Simulation summary

- In2SnTa2O6 (C2/m): r²SCAN+rVV10 shear modulus 33 GPa, Young's modulus 89 GPa
- CuZnVO4 (Imma): r²SCAN+U shear modulus 58 GPa, Young's modulus 158 GPa
- Sc3Ti4N7 (R3): r²SCAN magnetic moment 0.00 μB/atom
- VNiPt2 (Pmmn), (001) surface, no spin: r²SCAN surface energy 1.99 J/m2